DFT results

r2SCAN run on SrPt₂CuGa in I-4m2 finished: lattice constant a = 4.216 angstrom, c-axis lattice parameter = 10.90 angstrom
r2SCAN run on CrPt6Ga in P4/mmm, Sn substituting for Ga, 1 in 4 finished: lattice constant a = 3.919 angstrom, c-axis lattice parameter = 7.845 angstrom, mean dopant–neighbour distance over the 12 closest atoms = 2.814 angstrom, per-atom volume change ΔV/V0 = 1.160 %
HSE06 run on BaTa₆O₁₆ in Amm2 finished: lattice constant a = 3.872 angstrom, lattice parameter b = 10.29 angstrom, c-axis lattice parameter = 15.10 angstrom
PBEsol run on CrPd₆In in Pmmm, point defect Ga_In, 1 in 4 finished: lattice constant a = 3.885 angstrom, lattice parameter b = 3.894 angstrom, c-axis lattice parameter = 7.793 angstrom, mean dopant–neighbour distance over the 12 closest atoms = 2.754 angstrom, per-atom volume change ΔV/V0 = -1.023 %
HSE06 run on Hf₂Ni₂AlSb in I-42d finished: lattice constant a = 5.980 angstrom, c-axis lattice parameter = 11.96 angstrom, mass density = 9.673 g/cc, mean distance to the closest neighbouring atom = 2.556 angstrom, average distance from Sb to its 4 nearest neighbors = 2.597 angstrom
r2SCAN run on orthorhombic calcium titanate, point defect Sc_Ti, 1 in 8 finished: lattice constant a = 5.489 angstrom, lattice parameter b = 7.673 angstrom, c-axis lattice parameter = 5.382 angstrom, mean dopant–neighbour distance over the 6 closest atoms = 2.064 angstrom, per-atom volume change ΔV/V0 = 1.723 %
HSE06 run on Cu2ZnSiS4 in Pmn21, Ga substituting for Cu, 12.5% Ga finished: lattice constant a = 7.339 angstrom, lattice parameter b = 6.616 angstrom, c-axis lattice parameter = 6.197 angstrom, mean dopant–neighbour distance over the 4 closest atoms = 2.607 angstrom, per-atom volume change ΔV/V0 = 2.598 %
PBEsol run on RhCo in P-3m1 finished: lattice constant a = 2.604 angstrom, c-axis lattice parameter = 12.44 angstrom, mass density = 11.04 g/cc, mean distance to the closest neighbouring atom = 2.508 angstrom, smallest interatomic separation = 2.440 angstrom
r2SCAN run on Au4Si in C2221, Sn substituting for Si, 1 in 6 finished: lattice constant a = 6.127 angstrom, lattice parameter b = 7.819 angstrom, c-axis lattice parameter = 7.862 angstrom, mean dopant–neighbour distance over the 8 closest atoms = 2.748 angstrom, per-atom volume change ΔV/V0 = 2.728 %
r2SCAN run on Ta₄W₃Mo₄ in C2/m finished: lattice constant a = 28.70 angstrom, lattice parameter b = 4.510 angstrom, c-axis lattice parameter = 2.799 angstrom, mass density = 15.24 g/cc, mean distance to the closest neighbouring atom = 2.746 angstrom, angle β between the conventional lattice vectors a and c = 93.44 °
r²SCAN+D3(BJ) run on P₂Se in P2₁/m finished: lattice constant a = 5.252 angstrom, lattice parameter b = 3.384 angstrom, c-axis lattice parameter = 7.441 angstrom
r2SCAN run on W₃MoCrN₅ in P3m1, point defect Ta_W (site 2 of 3), 1 in 12 finished: lattice constant a = 2.841 angstrom, c-axis lattice parameter = 14.04 angstrom, mean dopant–neighbour distance over the 6 closest atoms = 2.197 angstrom, per-atom volume change ΔV/V0 = 0.336 %
r2SCAN run on InGa2AlAs4 in Pmm2, Sn substituting for In, 1 in 4 finished: lattice constant a = 4.095 angstrom, lattice parameter b = 8.190 angstrom, c-axis lattice parameter = 11.63 angstrom, mean dopant–neighbour distance over the 4 closest atoms = 2.664 angstrom, per-atom volume change ΔV/V0 = 1.047 %
PBEsol run on NbFeNiGa in I-4m2, point defect Zn_Fe, 1 in 8 finished: lattice constant a = 3.884 angstrom, c-axis lattice parameter = 6.833 angstrom, mean dopant–neighbour distance over the 12 closest atoms = 2.681 angstrom, per-atom volume change ΔV/V0 = 1.212 %
r2SCAN run on TaNb₁₁ in P2/m finished: lattice constant a = 4.666 angstrom, lattice parameter b = 6.611 angstrom, c-axis lattice parameter = 7.383 angstrom, mass density = 9.240 g/cc, mean distance to the closest neighbouring atom = 2.852 angstrom, average distance from Ta to its 8 nearest neighbors = 2.867 angstrom
r2SCAN run on In3GaAs3Sb in R3m finished: lattice constant a = 4.325 angstrom, c-axis lattice parameter = 42.35 angstrom
r2SCAN run on six-layer hexagonal barium ruthenate, point defect Y_Ba (site 1 of 2), 1 in 6 finished: lattice constant a = 5.699 angstrom, c-axis lattice parameter = 13.86 angstrom, per-atom volume change ΔV/V0 = -1.571 %
r2SCAN run on Mo₂P₃ in P-6m2, point defect Se_P (6-fold site), 1 in 21 finished: lattice constant a = 3.322 angstrom, c-axis lattice parameter = 8.228 angstrom, mean dopant–neighbour distance over the 6 closest atoms = 2.526 angstrom, per-atom volume change ΔV/V0 = 0.957 %
r2SCAN run on Ti2CGe in R-3m, Mo substituting for Ti, 1 in 14 finished: lattice constant a = 3.086 angstrom, c-axis lattice parameter = 19.50 angstrom, mean dopant–neighbour distance over the 3 closest atoms = 2.111 angstrom, per-atom volume change ΔV/V0 = -0.147 %
r2SCAN run on Zn₂ScAs₂ in P-3m1 finished: lattice constant a = 4.133 angstrom, c-axis lattice parameter = 6.394 angstrom, mass density = 5.714 g/cc, mean distance to the closest neighbouring atom = 2.556 angstrom, average distance from Zn to its 4 nearest neighbors = 2.501 angstrom
HSE06 run on Ca₄PdO₆ in R-3c, point defect N_O, 1 in 24 finished: lattice constant a = 9.277 angstrom, c-axis lattice parameter = 11.21 angstrom, avg. dopant–NN distance = 1.963 angstrom, per-atom volume change ΔV/V0 = 0.399 %
PBEsol run on KH4MnO2Cl3 in P-1, N substituting for O (site 2 of 2), 1 in 8 finished: lattice constant a = 6.295 angstrom, lattice parameter b = 6.829 angstrom, c-axis lattice parameter = 9.215 angstrom, mean dopant–neighbour distance over the 2 closest atoms = 1.035 angstrom, per-atom volume change ΔV/V0 = -0.416 %
r2SCAN run on ScHfRhZn in P4mm, Al substituting for Zn, 1 in 8 finished: lattice constant a = 3.268 angstrom, c-axis lattice parameter = 6.602 angstrom, mean dopant–neighbour distance over the 8 closest atoms = 2.895 angstrom, per-atom volume change ΔV/V0 = 0.479 %
r²SCAN+D3(BJ) run on W₃MoS₅Te₃ in Pm finished: lattice constant a = 5.695 angstrom, lattice parameter b = 3.296 angstrom, c-axis lattice parameter = 13.21 angstrom